First-principles data

Crystal	Symmetry	Case	Functional	Remark	IP [eV]
β-bismuth fluoride (100) surface	-	13.0 Å thick	r²SCAN	-	7.61
scheelite-type ScVO4	I41/a	(001) surface, 10.6 Å film	DFT-LDA	-	8.12
NaZr2AsTe2	R-3m	(11-20) surface, 4.0 Å film	HISS+SOC	doubtful: this k-mesh is coarse for a metal	4.32
PbSe₂Sn	R3m	atomically thin sheet, 1 monolayer	DFT-LDA	doubtful	5.89
zinc tetracyanidoborate	P-3m1	atomically thin sheet, N = 2 layers	rev-vdW-DF2	-	9.87
Al₃AsSb₂ (100) surface	I-4m2	8.5 Å thick	r²SCAN	-	5.13
KLi₂LuSb₂ (11-20) surface	P-3m1	4.6 Å thick	HSEsol	-	4.01
BaPZn	-	(010) slab, thickness: approx. 12 Å, indexing: ordered cell, substitution: Cu for outermost Zn	r²SCAN	-	2.64
MnN₃SrZr	-	(110) slab, thickness: approx. 9 Å, indexing: ordered cell, substitution: Ba for outermost Sr	HISS	doubtful	3.35
Mg₂SeTe (11-20) surface	R3m	6.6 Å thick	GGA-PBEsol	-	5.74
RbSTl (110) surface	C2/m	8.4 Å thick	HISS	-	3.97
SrScAgTe3	P21/m	(010) surface, 8.5 Å film	HSE	-	5.38
BaNiO₅Y₂ (100) surface	Immm	7.5 Å thick	HISS	not the ground state	5.24
AuBr₃K	-	(100) slab, thickness: approx. 11 Å, indexing: ordered cell, substitution: Cl for outermost Br	HSE	-	5.80
Cd₃Se₂Te₃Zn₂ (100) surface	Imm2	4.3 Å thick	r²SCAN	-	5.48
silver(I) permanganate (010) surface	P2₁/c	4.2 Å thick	GGA-PBEsol	-	6.66
stannite Cu2HgGeS4	I-42m	(100) surface, 10.9 Å film	HSE12	-	6.58
Pt₃S₈Sn	P2/m	atomically thin sheet, N = 3 layers	HLE17	-	7.61
C₂CsN₅ (001) surface	C2/c	6.0 Å thick	HSE12	-	7.57
K₂LaN₄Re (100) surface	I-4	15.2 Å thick	r²SCAN	-	3.69
InSb₃Se₆ (010) surface	P2₁/m	4.1 Å thick	DFT-LDA	-	5.19
lithium aluminum ditelluride (110) surface	I-42d	15.7 Å thick	GGA-PBEsol	-	5.72
tungsten dioxydichloride	Cc	atomically thin sheet, N = 2 layers	r²SCAN+rVV10	-	8.37
C2S (001) surface	C2/c	8.9 Å thick	SG4	-	6.28